{"formula": "BeCdSe2 (110)", "sg": "I-42d, #122", "case": "4.0 Å film", "xc": "HSE06", "surface formation energy [J m-2]": 0.31}
{"formula": "Rh5Cu", "sg": "P4/mmm", "case": "(110) surface, 3.8 Å film", "xc": "SevenNet-0 (machine-learned potential)", "surface formation energy [J m-2]": 1.60}
{"formula": "orthorhombic CsAgCl2 (001)", "case": "11.1 Å film", "xc": "r2SCAN", "surface formation energy [J m-2]": 0.17}
{"formula": "Mg4Rh2SnGe (11-20)", "sg": "P-6m2, #187", "case": "6.6 Å film", "xc": "r2SCAN", "surface formation energy [J m-2]": 1.13}
{"formula": "WRh3", "sg": "P63/mmc", "case": "(10-11) surface, 15.9 Å film", "xc": "r2SCAN", "surface formation energy [J m-2]": 3.06}
{"formula": "Cs3AuGe4", "sg": "Pmmn", "case": "(100) surface, 14.2 Å film", "xc": "HISS", "remark": "doubtful: it includes the strain energy of another functional's geometry", "surface formation energy [J m-2]": 0.27}
{"formula": "Sc4ZrN4 (101)", "sg": "I4/m, #87", "case": "11.4 Å film", "xc": "PBEsol", "surface formation energy [J m-2]": 2.04}
{"formula": "Co2NiAg (100)", "sg": "I4/mmm, #139", "case": "7.1 Å film", "xc": "PET-OMat-S (machine-learned potential)", "surface formation energy [J m-2]": 1.60}
{"formula": "CoNi3Cu2", "sg": "P3m1", "case": "(11-20) surface, 7.4 Å film", "xc": "BEEF-vdW", "remark": "doubtful: it includes the strain energy of another functional's geometry", "surface formation energy [J m-2]": 2.02}
{"formula": "WRuB4", "sg": "P-6m2", "case": "(11-20) surface, 4.4 Å film", "xc": "PET-MAD-S 1.6 (machine-learned potential)", "surface formation energy [J m-2]": 3.44}
{"formula": "Sc4STe5 (100)", "sg": "C2/m, #12", "case": "8.4 Å film", "xc": "PBEsol", "surface formation energy [J m-2]": 0.28}
{"formula": "Sc4ZrAg", "sg": "P4/mmm", "case": "(101) surface, 9.3 Å film", "xc": "SG4", "remark": "doubtful: it includes the strain energy of another functional's geometry", "surface formation energy [J m-2]": 1.53}
{"formula": "Ga3NAsSb (010)", "sg": "Cm, #8", "case": "3.8 Å film", "xc": "r2SCAN", "surface formation energy [J m-2]": 0.35}
{"formula": "Ba3Lu2O6 (101)", "sg": "I4/mmm, #139", "case": "4.2 Å film", "xc": "MACE-MPA-0+D3(BJ) (machine-learned potential)", "surface formation energy [J m-2]": 0.92}
{"formula": "TiTaSb (100)", "sg": "I4/mmm, #139", "case": "6.0 Å film", "xc": "PBEsol", "surface formation energy [J m-2]": 1.87}
{"formula": "Fr2PdBr6 (111)", "sg": "Fm-3m, #225", "case": "18.6 Å film", "xc": "r2SCAN", "surface formation energy [J m-2]": 0.09}
{"formula": "Mg2AuAg (110)", "sg": "Fm-3m, #225", "case": "13.8 Å film", "xc": "SevenNet-l3i5 (machine-learned potential)", "surface formation energy [J m-2]": 0.66}
{"formula": "Ca2Sn2AsP (110)", "sg": "P4mm, #99", "case": "11.8 Å film", "xc": "PBEsol", "surface formation energy [J m-2]": 0.49}
{"formula": "SnSeTe (100)", "sg": "C2/m, #12", "case": "17.5 Å film", "xc": "optB86b-vdW", "remark": "doubtful: it includes the strain energy of another functional's geometry", "surface formation energy [J m-2]": 0.23}
{"formula": "NiWP2 (10-10)", "sg": "P6_3/mmc, #194", "case": "8.6 Å film", "xc": "PBEsol", "surface formation energy [J m-2]": 2.00}
{"formula": "K2PbSn2Se4 (010)", "sg": "C2/m, #12", "case": "4.2 Å film", "xc": "LDA", "remark": "doubtful: it includes the strain energy of another functional's geometry", "surface formation energy [J m-2]": 0.35}
{"formula": "lead telluride (PbTe)", "sg": "P6_3/mmc, #194", "case": "(11-20) facet, 6.7 Å film", "xc": "r2SCAN", "surface formation energy [J m-2]": 0.45}
{"formula": "Y3Ge2", "sg": "P4/mbm", "case": "(101) surface, 5.5 Å film", "xc": "HSE06", "remark": "doubtful: it includes the strain energy of another functional's geometry", "surface formation energy [J m-2]": 1.43}
{"formula": "Ba3Pd2Ga2 (100)", "sg": "Immm, #71", "case": "8.7 Å film", "xc": "PET-OMAD-S (machine-learned potential)", "surface formation energy [J m-2]": 0.57}